Calculated properties

With LDA, we obtain for Ca3ZnO4 (Pm) a theoretical band gap of 2.0 eV. With HSE12+SOC, we obtain for YRu2GeSi (I4mm) (+3% biaxial strain in the (001) plane) a theoretical band gap of 0.0 eV. Calculations on La6Cu3Ni (Amm2) (+0.5% uniaxial strain along [010]) with r²SCAN+SOC yield a theoretical band gap of 0.0 eV. Calculations on NaIrS2 (R-3m, No. 166) with evGW@r²SCAN yield a theoretical band gap of 2.2 eV.